DFT (r2SCAN) run on cerium-doped Hf0.5Zr0.5O2 in the polar Pca2_1 phase, Ce on 6.25% of cation sites, (111) layer biaxially strained by -1%, one Hf15Zr15Ce2O64 quasirandom cell, no configurational averaging (remark: not checked against measurements) finished: lattice constant a = 5.256 Å, lattice constant b = 5.066 Å, lattice constant c = 5.095 Å
DFT (LDA) run on wurtzite GaN with Zn on 8.33% of the cation sites and Ti on 8.33% of the cation sites, (0001) film at +2% biaxial strain, one quasi-random Ga40Zn4Ti4N48 cell (remark: not checked against measurements) finished: lattice constant a = 3.233 Å, lattice constant c = 5.074 Å
DFT (PBEsol) run on zinc blende AlN with Ge on 18.8% of the cation sites and compensating vacancies on 6.25% of the cation sites, stress-free, one quasi-random Al36Ge9N48 cell (remark: not checked against measurements) finished: lattice constant a = 4.393 Å
DFT (LDA) run on sphalerite-structure AlN:(Mg,Zr) with 16.7 at.% Mg and 16.7 at.% Zr relative to all cations, σ = 0, single SQS configuration, Al32Mg8Zr8N48 (remark: not checked against measurements) finished: lattice constant a = 4.491 Å